At the DFT-HSE06 level, Ba on Hf's site next to S on O's site in monoclinic HfO2 in P21/c (charge -1, spin 1/2, on the O site with 3 Hf at a mean 2.08 Å, about C1 symmetry, nucleus: O with 4 Hf at 2.14 to 2.29 Å, 2.89 Å from the atom with the most spin) (remark: this charge is never the stable one) shows a ¹⁷O isotropic hyperfine coupling constant of -5.90 MHz, an anisotropic ¹⁷O hyperfine coupling constant b (A∥ = a + 2b) of -2.03 MHz, a quadrupolar coupling constant χ of oxygen-17 of -1.11 MHz, a quadrupole asymmetry parameter of 0.39, a site spin magnetisation (Voronoi-cell integration) of 0.012 electrons and a s contribution to the site's PAW-sphere spin magnetisation of 0.001 electrons.
At the DD-PBE0 on HSE06 geometries level, Cl on O's site next to Ga on Zr's site in monoclinic ZrO2 in P21/c (charge +1, spin 1/2, on the O site with 3 Zr at a mean 2.09 Å, about C1 symmetry, nucleus: O with 3 Zr at 2.10 to 2.18 Å and 1 O at 2.26 Å, 2.26 Å from the atom with the most spin) (remark: this charge is never the stable one) shows a ¹⁷O isotropic hyperfine coupling constant of -48.1 MHz, an anisotropic ¹⁷O hyperfine coupling constant b (A∥ = a + 2b) of -51.3 MHz, a quadrupolar coupling constant χ of oxygen-17 of -4.65 MHz and a site spin magnetisation (Voronoi-cell integration) of 0.315 electrons.
At the DFT-HSE06 level, the magnesium–vacancy complex (Mg<sub>Al</sub>–V<sub>Al</sub>) in theta-aluminium oxide (charge -1, spin 3/2, on the Al site with 4 O at a mean 1.77 Å and the Al site with 6 O at a mean 1.93 Å, about Cs symmetry, nucleus: O with 3 Al at 1.93 to 1.97 Å, 8.94 Å from the atom with the most spin) (remark: the ground state is unsure) shows a ¹⁷O isotropic hyperfine coupling constant of -19.4 MHz, an anisotropic ¹⁷O hyperfine coupling constant b (A∥ = a + 2b) of -42.1 MHz, a quadrupolar coupling constant χ of oxygen-17 of -14.3 MHz, a quadrupole asymmetry parameter of 0.00, a site spin magnetisation (Voronoi-cell integration) of 0.826 electrons and a s contribution to the site's PAW-sphere spin magnetisation of 0.013 electrons.
At the r2SCAN on HSE06 geometries level, Ga on Hf's site next to W on Hf's site in HfZrO4 in Pc (polar orthorhombic phase, Hf and Zr in alternate (001) planes, charge 0, spin 1/2, about C1 symmetry, nucleus: O with 1 Ga at 2.07 Å, 2 Zr at 2.17 to 2.32 Å and 1 W at 2.21 Å, 2.21 Å from the atom with the most spin) (remark: in a test radical the isotropic part was over 25% off the all-electron value) shows a ¹⁷O isotropic hyperfine coupling constant of -4.79 MHz and an anisotropic ¹⁷O hyperfine coupling constant b (A∥ = a + 2b) of -3.96 MHz.